Formula, Symmetry, System, Functional, Defect formation energy [eV]
Ga6AlAs4Sb3, P1, "neutral arsenic-on-antimony antisite defect (site 3 of 3), 28-atom cell, from the pure elements", DFT-PBEsol, -0.37